Simulation summary

| crystal | case | theory | remark | result |
|---|---|---|---|---|
| amorphous InGaZnO4 | Ga atom (bonded to 4 O; to 5 O without the defect; 2.15 Å from the defect) at an O vacancy with one H 2.3 Å away (charge -1; as H on metal; the missing O was bonded to 3 In and 1 Ga; the metals nearest to the vacant site are In at 1.9 Å, In at 1.9 Å, Ga at 2.1 Å, In at 2.6 Å and Ga at 3.6 Å) | HSE06 on r2SCAN geometries | such values missed their lab check; a learned potential made the glass; it may ionize in a larger cell; metals trap two of the electrons, and in HSE06 such forms are almost never as stable as charge +1 | ⁷¹Ga C_Q 21.6 MHz |
| In-Ga-O in the amorphous phase (In:Ga at. ratio 1:2) | In atom (with a share of the trapped electrons; neighbours O at 2.16, 2.23, 2.31, 2.31 and 2.51 Å; nearest metal Ga at 2.61 Å; 3.75 Å from the defect) at interstitial H (charge -1; as a hydroxyl; nearest metals Ga at 2.3 Å, In at 2.5 Å, In at 2.5 Å, In at 2.8 Å and Ga at 3.1 Å) | HSE06 ΔSCF on r2SCAN geometries | not checked against measurements; a learned potential made the glass; metals trap two of the electrons, and in HSE06 such forms are almost never as stable as charge +1; includes a lasting rearrangement of the glass; without the cell's charged background, about 0.2 eV higher per unit of positive charge | E_B(In 3d) − ⟨E_B(In 3d, defect-free film)⟩ -0.44 eV |